| formula | space group | functional | result |
|---|---|---|---|
| Bi2TeSeCl2 | P3m1 | r2SCAN+rVV10 | mean atomic volume 31.3 Å³/atom |
| Ra2Sn | Fm-3m | DFT (r2SCAN) | electron occupation of the 5s subshell per tin atom 1.8; occupied Sn 5s band centre relative to the VBM -6.16 eV; electron occupation of the 5p subshell per tin atom 4.4; occupied Sn 5p band centre relative to the VBM -0.82 eV |
| V3Cr3As2 | R32 | DFT (r2SCAN) | local magnetic moment on V -0.41 μ_B; local magnetic moment on Cr 0.78 μ_B |
| Sc2MgBi | P4/mmm | DFT (r2SCAN) | principal EFG component V_zz at the Sc site -1.80 ×10²¹ V/m²; EFG asymmetry parameter η at the Sc site 0.00; absolute value of the nuclear quadrupole coupling constant of scandium 9.55 MHz; highest zero-field quadrupole resonance frequency of the Sc nuclei 2.05 MHz; principal EFG component V_zz at the Mg site 1.66 ×10²¹ V/m²; EFG asymmetry parameter η at the Mg site 0.00 |